First-principles data

Y₆ScAlN₈ [P2/m], V_Y (q = 0) (site 1 of 4), 32-atom cell
functional: TM
remark: doubtful: the moment doesn't fit the electron count, so bands are partly filled on this k-mesh
net spin moment of the cell: 1.457 μB
largest spin moment on one atom: 0.223 μB

(101̄0) Ti₆In₂O surface [P3̄m1], 5.1 Å film
functional: DFT-r2SCAN
density of states within about 0.2 eV of the Fermi level: 1.436 states/eV per atom